{"compound": "NbBe3", "space_group": "R-3m", "system": "crystal structure from r2SCAN", "method": "LAK + Boltzmann transport with a constant relaxation time", "remark": "the same calculation in r2SCAN missed its lab check on Hall coefficients for a constant mean free path", "ordinary Hall effect (OHE) coefficient in a weak a-axis magnetic field at 295 K (negative for electrons) [×10⁻¹⁰ m³/C]": 1.88, "ordinary Hall resistivity per unit field ρH/B at 295 K for weak B along c (negative for electron-like conduction) [×10⁻¹⁰ m³/C]": -3.97, "295 K ordinary Hall coeff. (low field, avg. over directions, − for electrons, + for holes) [×10⁻¹⁰ m³/C]": -0.073}
{"compound": "Hf2PbC MAX phase", "system": "crystal structure from r2SCAN", "method": "HSE06 + Boltzmann transport with a constant relaxation time", "remark": "the same calculation in r2SCAN missed its lab check on Hall coefficients for a constant mean free path; so anisotropic that a polycrystal's value can lie far from the mean", "ordinary Hall effect (OHE) coefficient in a weak a-axis magnetic field at 295 K (negative for electrons) [×10⁻¹⁰ m³/C]": -4.33, "ordinary Hall resistivity per unit field ρH/B at 295 K for weak B along c (negative for electron-like conduction) [×10⁻¹⁰ m³/C]": -1.10, "295 K ordinary Hall coeff. (low field, avg. over directions, − for electrons, + for holes) [×10⁻¹⁰ m³/C]": -3.25}
{"compound": "KCu4Sb2", "space_group": "R-3m", "system": "crystal structure from r2SCAN", "method": "r²SCAN + spin-orbit coupling + Boltzmann transport with a constant relaxation time", "remark": "the same calculation in r2SCAN missed its lab check on Hall coefficients for a constant mean free path; the mean Hall coefficient's sign depends on the scattering that is assumed; so anisotropic that a polycrystal's value can lie far from the mean; numerically unsure, as it hardly conducts in one direction", "ordinary Hall effect (OHE) coefficient in a weak a-axis magnetic field at 295 K (negative for electrons) [×10⁻¹⁰ m³/C]": -6.12, "ordinary Hall resistivity per unit field ρH/B at 295 K for weak B along c (negative for electron-like conduction) [×10⁻¹⁰ m³/C]": 4.14, "295 K ordinary Hall coeff. (low field, avg. over directions, − for electrons, + for holes) [×10⁻¹⁰ m³/C]": -2.70}
{"compound": "CsCl-type SrCd", "system": "crystal structure from r2SCAN", "method": "PBEsol + Boltzmann transport with a constant relaxation time", "remark": "the same calculation in r2SCAN missed its lab check on Hall coefficients for a constant mean free path", "ordinary Hall coefficient R0 in the weak-field limit at 295 K (negative for electron-like carriers) [×10⁻¹⁰ m³/C]": 0.875}
{"compound": "Li2AgSn", "space_group": "F-43m", "system": "crystal structure from r2SCAN", "method": "LAK + Boltzmann transport with a constant mean free path", "remark": "the same calculation in r2SCAN missed its lab check", "ordinary Hall coefficient R0 in the weak-field limit at 295 K (negative for electron-like carriers) [×10⁻¹⁰ m³/C]": 2.44}
{"compound": "NbIr", "space_group": "P4/mmm", "system": "crystal structure from r2SCAN", "method": "r²SCAN + spin-orbit coupling + Boltzmann transport with a constant relaxation time", "remark": "the same calculation in r2SCAN missed its lab check on Hall coefficients for a constant mean free path; the lattice has imaginary phonons at 295 K in one or more functionals", "ordinary Hall effect (OHE) coefficient in a weak a-axis magnetic field at 295 K (negative for electrons) [×10⁻¹⁰ m³/C]": 1.52, "ordinary Hall resistivity per unit field ρH/B at 295 K for weak B along c (negative for electron-like conduction) [×10⁻¹⁰ m³/C]": 1.06, "295 K ordinary Hall coeff. (low field, avg. over directions, − for electrons, + for holes) [×10⁻¹⁰ m³/C]": 1.37}
{"compound": "NaBi", "space_group": "P4/mmm", "system": "crystal structure from r2SCAN", "method": "HSE06 + Boltzmann transport with a constant relaxation time", "remark": "the same calculation in r2SCAN missed its lab check on Hall coefficients for a constant mean free path; without dispersion, so weakly bound layers or chains may lie too far apart; the lattice has imaginary phonons at 295 K in one or more functionals; a component's sign depends on the scattering that is assumed; so anisotropic that a polycrystal's value can lie far from the mean", "ordinary Hall effect (OHE) coefficient in a weak a-axis magnetic field at 295 K (negative for electrons) [×10⁻¹⁰ m³/C]": 1.24, "ordinary Hall resistivity per unit field ρH/B at 295 K for weak B along c (negative for electron-like conduction) [×10⁻¹⁰ m³/C]": -0.166, "295 K ordinary Hall coeff. (low field, avg. over directions, − for electrons, + for holes) [×10⁻¹⁰ m³/C]": 0.769}
{"compound": "ZrTi2Ni9", "space_group": "R-3m", "system": "crystal structure from r2SCAN", "method": "HSE06 + Boltzmann transport with a constant mean free path", "remark": "the same calculation in r2SCAN missed its lab check; the mean Hall coefficient's sign depends on the scattering that is assumed; so anisotropic that a polycrystal's value can lie far from the mean", "ordinary Hall effect (OHE) coefficient in a weak a-axis magnetic field at 295 K (negative for electrons) [×10⁻¹⁰ m³/C]": -10.6, "ordinary Hall resistivity per unit field ρH/B at 295 K for weak B along c (negative for electron-like conduction) [×10⁻¹⁰ m³/C]": 15.7, "295 K ordinary Hall coeff. (low field, avg. over directions, − for electrons, + for holes) [×10⁻¹⁰ m³/C]": -1.85}